Calculated properties

MgB₉N(0001) covered by InSb(111)A was studied in r²SCAN+rVV10, where its ideal work of separation (W_sep) equals 1.23 J m⁻², its smallest cross-interface atomic separation equals 2.26 Å and its interfacial dipole equals -0.47 eV. the Ba₀.₅Sr₀.₅ZrO₃/Ba₀.₅Sr₀.₅HfO₃ heterojunction, coherently strained to (001)-oriented Ba₀.₅Sr₀.₅ZrO₃ was studied in a dielectric-dependent hybrid + SOC (remark: this method failed a lab check: barrier for electrons), where its band offset CBM(Ba₀.₅Sr₀.₅HfO₃) − CBM(Ba₀.₅Sr₀.₅ZrO₃) equals 0.458 eV.